Calculated properties

Task: estimate the sX-LDA result for HfZrPtSe6 (space group P3m1) (remark: doubtful: the gap is so narrow that the bands may be crossed or inverted).
Answer: calculated Eg^dir 1.083 eV

Task: estimate the GW (G0W0 from r2SCAN) result for MgO (magnesia) (space group R3̄m).
Answer: calculated Eg^dir 6.785 eV
Experiment gives MgO (rock-salt, Fm-3m) a band gap of 7.8 eV (approximate).

Task: estimate the DSH result for AlBN₂ (space group Cm) (biaxial ε∥ = -1.5%, (001) plane).
Answer: calculated Eg^dir 5.528 eV

Q: What does DFT-HSE06 give for GeN₃Cl (space group P2₁/m) (same cell size and shape as PbN₃Cl)?
A: The calculated Eg^dir is 3.631 eV.

Task: estimate the DFT-HSE06 result for AlB4N5 (space group I-4) (at 8 GPa).
Answer: calculated Eg^dir 6.190 eV

Q: What does PBE0 give for ZnCdSeTe (space group R3m)?
A: The calculated Eg^dir is 2.264 eV.

Q: What does DFT-HSE06 give for InBa₂O₃F (space group P4/nmm) (biaxial ε∥ = -2%, (001) plane)?
A: The calculated Eg^dir is 4.682 eV.

Task: estimate the DFT-r2SCAN result for InScYN₃ (space group I4mm) (biaxial ε∥ = -0.8%, (001) plane).
Answer: calculated Eg^dir 1.071 eV